{"formula": "aqueous-phase hydrolysis of the B-N linkage by water in the B(OH)2-NHSiH3 cluster representing SiBN", "case": "3 further explicit waters, in pure water, an alternative to the lowest path found, associative path", "xc": "LC-ωPBE-D3(BJ)/SMD//B3LYP-D4", "remark": "this method missed its lab check", "Gibbs energy of activation at 25 °C taken as the largest increase from the reactants or any preceding minimum [kJ mol⁻¹]": 80.1}
{"formula": "amorphous In-Zn oxide (In:Zn = 5:1)", "case": "O atom (bonded to 4 In; 3.99 Å from the defect) at an O vacancy holding one H (charge +1; as H on metal; the missing O was bonded to 4 In; nearest metals In at 2.2 Å, In at 2.3 Å, In at 2.5 Å, In at 2.7 Å and Zn at 2.9 Å)", "xc": "r²SCAN", "remark": "such values missed their lab check; a learned potential made the glass", "¹⁷O QCC (C_Q) [MHz]": 1.51, "quadrupole asymmetry parameter η": 0.28}
{"formula": "*CHNH2 → *NH2 + *CH on the Si-terminated (111) facet of NiSi2", "xc": "optB88-vdW//rev-vdW-DF2", "remark": "not checked against measurements", "energy change of the surface reaction, each species adsorbed on its own [eV]": -0.46}
{"formula": "Ag", "sg": "Fm-3m", "case": "in shear on (110) along [1-10], other stresses relaxed", "xc": "RPBE", "remark": "not checked against measurements; so low a stress is rough, and there may be a later peak", "engineering shear strain at peak shear stress [%]": 14}
{"formula": "polar o-phase (Pca21) HfO2 (001) film with 6 layers of metal ions and vacuum on both sides", "case": "polar axis c, with 4 H2O taken up on each face per 26 Å² cell, faces named by its polarization as cut", "xc": "LDA on r2SCAN+rVV10 geometries", "remark": "not checked against measurements; the film left that phase as it relaxed, and what it became depends on the search", "surface excess energy per unit area relative to the parent crystal and gaseous H2O at 0 K, averaged over both sides [J m-2]": -1.810, "formation energy relative to monoclinic P21/c bulk and gas-phase H2O at 0 K [meV per cation]": -444.6}
{"formula": "the gas-phase dissociative ionization e⁻ + MoCl(NCMe)2 → Mo(NCMe)2 + Cl⁺ + 2 e⁻", "case": "NCMe: acetonitrile", "xc": "PBE0-D3(BJ)//ωB97X-D3(BJ)", "remark": "not checked against measurements", "thermochemical reaction threshold ΔE(0 K) [eV]": 17.57}
{"formula": "amorphous In-Zn oxide (In:Zn = 1:5)", "case": "O atom (bonded to 1 In and 3 Zn; 3.64 Å from the defect) at an O vacancy (charge +2; the missing O was bonded to 2 In and 2 Zn; nearest metals In at 1.8 Å, Zn at 2.2 Å, Zn at 2.5 Å, In at 2.9 Å and Zn at 3.2 Å)", "xc": "LAK on r2SCAN geometries", "remark": "such values missed their lab check; a learned potential made the glass", "¹⁷O QCC (C_Q) [MHz]": 2.59}
{"formula": "Si36N22C28H54 model of a-SiCN:H at 39 at% H", "case": "reaction Si-C + HF → Si-F + H-C of one molecule with one Si-C bond, mean over 3 typical bonds", "xc": "r2SCAN on r2SCAN+rVV10 geometries", "remark": "barely checked against measurements; the glass is a bond-switching model; probably about 0.2 eV too low, to judge by coupled cluster on molecules", "ETS (vs. free gas + empty glass) [eV]": 1.83, "Ea (from the molecule's lowest state next to the bond) [eV]": 2.19}
{"formula": "a-Al2O3", "case": "reaction Al-O + CH3OH → Al-OCH3 + H-O of one molecule with one Al-O bond, at one 1.81 Å bond picked as typical, with the attacked Al bonded to 4 O, and the leaving O to 4 Al at angles of 105°, 106° and 109° to the bond", "xc": "rev-vdW-DF2 on r2SCAN+rVV10 geometries", "remark": "the same calculation in r2SCAN+rVV10 missed its lab check on reaction energies; a learned potential made the glass; other bonds change too; the search is unsure in glasses with a metal; includes a lasting rearrangement of the glass", "product-state energy with the free molecule plus empty glass as the zero of energy (negative = more stable) [eV]": 4.18}
{"formula": "amorphous phase of In-Ga-Zn-O with 3:1:2 cation stoichiometry", "case": "Ga atom (bonded to 4 O; to 5 O without the defect; 2.28 Å from the defect) at an O vacancy holding one H (charge +1; as H on metal; the missing O was bonded to 2 In, 1 Ga and 1 Zn; nearest metals In at 2.0 Å, In at 2.2 Å, Ga at 2.3 Å, Zn at 2.9 Å and Ga at 3.3 Å)", "xc": "r²SCAN", "remark": "not checked against measurements; a learned potential made the glass; without the cell's charged background, about 0.2 eV higher per unit of positive charge; with the core hole its sign may differ", "Ga 1s binding energy shift without final-state effects, relative to the Ga average in the defect-free film [eV]": 0.23, "defect-induced initial-state shift in the Ga 1s binding energy of the same atom [eV]": 0.07}
{"formula": "gas-phase reaction W(NEt2)5 → W(NHEt)(NEt2)4 + C2H4", "xc": "ωB97M-V//PBE0-D3(BJ)", "remark": "not checked against measurements", "enthalpy of reaction at 298 K [kJ mol⁻¹]": 39.5, "Gibbs free energy of reaction at 298 K and 1 bar [kJ mol⁻¹]": -15, "Gibbs free energy of reaction at 500 K and 1 bar [kJ mol⁻¹]": -53, "Gibbs free energy of reaction at 700 K and 1 bar [kJ mol⁻¹]": -89}
{"formula": "amorphous phase of In-Ga-Zn-O with 3:1:1 cation stoichiometry", "case": "O atom (bonded to 3 In and 1 Zn; 3.69 Å from the defect) at an O vacancy holding one H (charge -1; as H on metal; the missing O was bonded to 2 In and 1 Zn; nearest metals In at 1.6 Å, In at 2.1 Å, In at 2.2 Å, Zn at 2.6 Å and Zn at 3.1 Å)", "xc": "r²SCAN", "remark": "not checked against measurements; a learned potential made the glass; it may ionize in a larger cell; metals trap two of the electrons, and in HSE06 such forms are almost never as stable as charge +1; without the cell's charged background, about 0.2 eV higher per unit of positive charge; with the core hole its sign may differ", "O 1s binding energy shift without final-state effects, relative to the O average in the defect-free film [eV]": -0.28, "defect-induced initial-state shift in the O 1s binding energy of the same atom [eV]": 0.14}
{"formula": "Os2Al3", "sg": "I4/mmm", "case": "missing osmium atom (VOs)", "xc": "RPBE + defect scattering theory", "remark": "not checked against measurements; spin-orbit coupling would change it", "orientationally averaged specific residual resistivity (dilute limit) [μΩ cm per at.%]": 32.0}
{"formula": "H-terminated Si(001)-(2×1) apart from the reaction site, with one subsurface As atom directly below the reaction site", "case": "reaction Ge2H6(g) → GeH3* + GeH3* (dissociative adsorption) at the two atoms of one dimer (bare Si and bare Si), 2.36 nm² cell", "xc": "r2SCAN+rVV10", "r(Ge-Si) of the shorter of the two newly formed bonds in the final state [Å]": 2.37, "bond length d_Ge–Si in the reaction product (longer of two new bonds) [Å]": 2.38}
{"formula": "perovskite SrTiO3 with 1 Sr vacancy and 1 O vacancy in 4 formula units", "case": "lowest arrangement found, stress-free, space group P1", "xc": "r2SCAN+rVV10", "remark": "not checked against measurements", "average Sr bond length [Å]": 2.623, "shortest Sr–X bond (X = any bonded atom) [Å]": 2.489, "ECoN(Sr)": 9.1, "maximum Sr displacement from the ideal position [Å]": 0.41, "average Ti bond length [Å]": 1.892, "shortest Ti–X bond (X = any bonded atom) [Å]": 1.812}
{"formula": "diamond cubic Si", "sg": "Fd-3m", "case": "molybdenum interstitial defect (Mo_{i}), charge +1, spin 1/2, about C3v symmetry, nucleus: Si with 4 Si at 2.35 to 2.36 Å, 4.5 Å from the atom with the most spin, mean of 6 alike", "xc": "PBEsol on HSE06 geometries", "remark": "sensitive to the k-mesh", "∫(ρ↑ − ρ↓) dV over the atom's Voronoi cell [electrons]": 0.005}